With r2SCAN+rVV10, we obtain for the reaction Hf-O + CH3OH → Hf-OCH3 + H-O of one molecule with one Hf-O bond in amorphous HfSiO4 (at one 2.19 Å bond picked as typical, with the attacked Hf bonded to 7 O, and the leaving O to 1 Si and 2 Hf at angles of 87° and 136° to the bond, at the transition state) (remark: a learned potential made the glass; other bonds change too; the attacked bond doesn't fully break) an attacked-Hf Bader charge of 2.60 e, a q$_{Bader}$(leaving O) of -1.48 e, a Bader charge on the O atom of the molecule of -1.20 e and a QTAIM charge of the transferred H atom of 0.59 e.

Calculations on the reaction Hf-N + HCl → Hf-Cl + H-N of one molecule with one Hf-N bond in Hf$_{2}$Si$_{2}$O$_{5}$N$_{2}$ with an amorphous structure (at one 2.55 Å bond picked as typical, with the attacked Hf bonded to 3 N and 3 O, and the leaving N to 2 Si and 2 Hf at angles of 94°, 97° and 132° to the bond, before the molecule comes) with r2SCAN+rVV10 (remark: a learned potential made the glass) yield an attacked-Hf Bader charge of 2.49 e and a q$_{Bader}$(leaving N) of -2.18 e.

Calculations on the reaction Hf-O + H2 → Hf-H + H-O of one molecule with one Hf-O bond in La$_{2}$Hf$_{2}$O$_{7}$ with an amorphous structure (one low-TS site: 1.98 Å Hf–O bond, target Hf with 6 O nearest neighbours, departing O with 1 Hf and 2 La nearest neighbours at angles of 106° and 128° to the bond, after reaction (product)) with r2SCAN+rVV10 (remark: a learned potential made the glass; other bonds change too; the attacked bond doesn't fully break) yield an attacked-Hf Bader charge of 2.56 e, a q$_{Bader}$(leaving O) of -1.34 e, a Bader charge q of the attacking H from the incoming molecule of -0.62 e and a QTAIM charge of the transferred H atom of 0.61 e.